{"formula": "homogeneous gas reaction in which Rh(CH2CHCH2)(CO)2 and AlH3 swap ligands to yield RhH(CO)2 and AlH2(CH2CHCH2)", "xc": "ωB97X-D3(BJ)", "change in entropy from reactants to products at 298 K and 1 bar [J/(mol K)]": 47.8, "ΔZPE of reaction [kJ mol⁻¹]": 1.0}